DFT results

compound & symmetry & method & Mn-3d N(E$_F$) per eV per Mn atom & Co-3d N(E$_F$) per eV per Co atom & Pt-5d N(E$_F$) per eV per Pt atom \\
\hline
tetragonal Mn$_2$CoPt$_9$ & No. 123 & r2SCAN & 0.20 & 0.61 & 0.80 \\